First-principles data

## a-In–Ga–Zn–O with cation ratio In:Ga:Zn = 1:1:2, Zn atom (bonded to 3 O at 1.89 to 1.95 Å), defect-free, quenched sample 4
r2SCAN with semicore states results
remark: such values missed their lab check; a learned potential made the glass
quadrupole coupling C_Q of ⁶⁷Zn: 52.6 MHz

## a-In–Ga–Zn–O with cation ratio In:Ga:Zn = 1:2:1, Zn atom (bonded to 4 O; to 5 O without the defect; 2.38 Å from the defect) at an O vacancy holding one H (charge +1; as H on metal; the missing O was bonded to 1 In, 2 Ga and 1 Zn; nearest metals Ga at 1.8 Å, Ga at 2.1 Å, In at 2.2 Å, Zn at 2.4 Å and Zn at 3.6 Å)
LAK on r2SCAN geometries results
remark: such values missed their lab check; a learned potential made the glass
quadrupole coupling C_Q of ⁶⁷Zn: 25.6 MHz

## amorphous InGaZnO4 of low density (5.24 g/cm³), Zn atom (bonded to 4 O at 1.89 to 2.11 Å), defect-free, quenched sample 6
LAK on r2SCAN geometries results
remark: such values missed their lab check; a learned potential made the glass; the sign means little, as η is near 1
quadrupole coupling C_Q of ⁶⁷Zn: 27.7 MHz

## a-In–Ga–Zn–O with cation ratio In:Ga:Zn = 2:1:3, Zn atom (bonded to 3 O and 1 H; to 4 O without the defect; 2.01 Å from the defect) at an O vacancy holding one H (charge +1; as H on metal; the missing O was bonded to 1 In, 1 Ga and 2 Zn; nearest metals Ga at 1.8 Å, Zn at 2.0 Å, Zn at 2.4 Å, In at 2.6 Å and Zn at 3.5 Å)
HSE06 on r2SCAN geometries results
remark: such values missed their lab check; a learned potential made the glass
quadrupole coupling C_Q of ⁶⁷Zn: 29.4 MHz

## non-crystalline In-Zn oxide of metal composition In:Zn = 1:1, Zn atom (bonded to 4 O at 1.95 to 2.01 Å), defect-free, quenched sample 2
DFT-r2SCAN results
remark: such values missed their lab check; a learned potential made the glass
quadrupole coupling C_Q of ⁶⁷Zn: 33.5 MHz
field-gradient asymmetry η: 0.30

## amorphous In-Zn oxide (In:Zn = 1:3), Zn atom (bonded to 4 O; 3.62 Å from the defect) at an O vacancy holding one H (charge -1; as H on metal; the missing O was bonded to 3 In and 1 Zn; nearest metals In at 1.7 Å, Zn at 2.0 Å, Zn at 2.2 Å, Zn at 2.7 Å and Zn at 3.0 Å)
LAK on r2SCAN geometries results
remark: such values missed their lab check; a learned potential made the glass; it may ionize in a larger cell; metals trap two of the electrons, and in HSE06 such forms are almost never as stable as charge +1
quadrupole coupling C_Q of ⁶⁷Zn: 13.4 MHz

## amorphous In-Ga-Zn oxide (In:Ga:Zn = 4:2:3), Zn atom (neighbours O at 1.95, 1.96, 2.04 and 2.17 Å; nearest metal Zn at 2.84 Å; 1.99 Å from the defect) at an O vacancy (charge +2; the missing O was bonded to 1 In, 1 Ga and 1 Zn; nearest metals Zn at 2.0 Å, Ga at 2.5 Å, In at 2.5 Å, Zn at 3.2 Å and Ga at 3.6 Å)
DFT-r2SCAN results
remark: such values missed their lab check; a learned potential made the glass
quadrupole coupling C_Q of ⁶⁷Zn: 33.3 MHz
field-gradient asymmetry η: 0.52

## amorphous In-Zn oxide (In:Zn = 1:5), Zn atom (bonded to 4 O; to 5 O without the defect; 2.12 Å from the defect) at an O vacancy (charge 0; the missing O was bonded to 1 In and 3 Zn; nearest metals Zn at 1.7 Å, Zn at 1.8 Å, Zn at 2.1 Å, In at 2.2 Å and Zn at 2.9 Å)
LAK on r2SCAN geometries results
remark: such values missed their lab check; a learned potential made the glass; it may ionize in a larger cell
quadrupole coupling C_Q of ⁶⁷Zn: 28.0 MHz